Computed values

Formula; Space group; Case; Method; Remark; ΔE_sub [eV]
ordered TiPtGe0.5Si0.5; P-4m2; P incorporated on the Ge sublattice (PGe), 1 out of 4; MACE-MPA-0 (machine-learned potential); -; 0.45
yttrium aluminum oxide YAlO3; Imma; Hf incorporated on the Y sublattice (HfY), 1 out of 8; PBE; doubtful; 3.30
Ga5Al2PAs6; Cm; Sb incorporated on the As sublattice (SbAs) (site 5 of 6), 1 out of 18; PET-OMat-S (machine-learned potential); -; 0.61
MgZn5S3Te3; Pm; Cu substituting for Zn (site 2 of 5), 1 in 10; PBEsol; -; 0.87
thortveitite-type Mg2As2O7; C2/m; Si substituting for As, 1 in 6; PBE; -; -2.71
Si7Ge; P-43m; Sn substituting for Ge, 1 in 4; WC; doubtful: it includes the strain energy of another functional's geometry; 0.49
pyrite-type CdS2; -; Br incorporated on the S sublattice (BrS), 1 out of 16; SevenNet-l3i5 (machine-learned potential); -; 0.07
TaSiC2; P3m1; Ga incorporated on the Si sublattice (GaSi) (site 2 of 3), 1 out of 12; r2SCAN; -; 1.40